Calculated properties

formula; space group; system; measured; method; remark; result
CdAg3; P63/mmc; -1.5% biaxial strain in the (0001) plane; -; r2SCAN; -; volume 18 Å³/atom
MnCo2Zn; R-3m; -; -; PBEsol; "not the ground state; doubtful"; "density of states within about 0.4 eV of the Fermi level 0.985 states/eV per atom; largest spin moment on one atom 2.723 μB"
Zr2ScRh3; Immm; -; -; PET-OMat-S (machine-learned potential); -; volume 18 Å³/atom
Rb3K2CuAsP; R-3m; R-3m order with 100% unlike pairs; -; PET-MAD-S 1.6 (machine-learned potential); -; volume 32 Å³/atom
Cr5Ru3; Cmmm; on the lattice of Cr5Fe3; unstrained Cr5Ru3 (phase not stated): band gap = 0 eV (a metal, no gap); PBEsol; -; computed band gap 0.0 eV
ZrCu6Al; P4/mmm; -; -; r2SCAN; -; "density 7.763 g/cm³; mean distance to the nearest neighbour 2.566 Å; lattice constant a 3.995 Å; lattice constant c 6.694 Å; mean distance from the Cu site to its 12 nearest neighbours 2.680 Å"
elemental chlorine; Cmce; at 3 GPa; -; LDA; -; computed smallest direct gap 2.420 eV
FrKNaP; P-3m1; -; -; r2SCAN; doubtful; hole mass (harmonic mean over directions) 1.298 m_e
V5Ta; P-62m; -; -; SevenNet-0 (machine-learned potential); -; lowest optical phonon at the zone centre (negative if imaginary) 71.33 cm⁻¹
copper metagermanate; P21/c; -1.5% biaxial strain in the (001) plane; unstrained CuGeO3 (Pmma): density = 5.11 g/cm³; r2SCAN; -; "lattice constant a 4.800 Å; lattice constant b 6.632 Å; lattice constant c 6.380 Å; density 6.037 g/cm³; mean distance to the nearest neighbour 1.835 Å; shortest distance from O to its first shell of neighbours 1.788 Å"
ZnRhSi2; P4/nmm; +1.5% uniaxial strain along [010]; -; r2SCAN; -; computed band gap 0.0 eV
Hf3NbO8; Cmmm; -; -; r2SCAN; -; volume 11 Å³/atom
hcp elemental magnesium; -; +1% biaxial strain in the (0001) plane; -; r2SCAN; doubtful; density of states within about 0.2 eV of the Fermi level 0.345 states/eV per atom
Zn3In2Se6; R3; +0.75% uniaxial strain along [11-20]; -; HSE06; -; "computed smallest direct gap 1.897 eV; hole mass (harmonic mean over directions) 0.411 m_e; energy relative to the unstrained cell 0.231 meV/atom; uniaxial stress, positive in tension 0.420 GPa"
Hf2AlC MAX phase; -; -; -; N12; -; lowest optical phonon at the zone centre (negative if imaginary) 55.23 cm⁻¹
AgAuZnSiS4; I-4; +2% biaxial strain in the (001) plane; -; optB88-vdW; doubtful; hole mass (harmonic mean over directions) 0.986 m_e